Calculated properties

monoclinic HfO₂ (P2₁/c), C-on-O substitution adjacent to a Lu-on-Hf substitution, charge 0, spin 1/2, on the O site with 3 Hf at a mean 2.08 Å, about C1 symmetry, nucleus: Hf with 7 O at 2.04 to 2.24 Å, 3.14 Å from the atom with the most spin / PBEsol on HSE06 geometries (remark: the isotropic part lacks core polarization) / ¹⁷⁷Hf isotropic hyperfine parameter a_iso 27.6 MHz / ¹⁷⁷Hf anisotropic hyperfine parameter b (A∥ = a + 2b) 1.95 MHz